DFT results

Crystal	Case	Functional	Density of states within about 0.4 eV of the Fermi level [states/eV per atom]	Spin polarisation near the Fermi level [%]	Net spin moment of the cell [μB]	Largest spin moment on one atom [μB]
rutile VO₂	Br(O) center, 1 out of 16	optB86b-vdW	0.468	78.43	9.014	1.311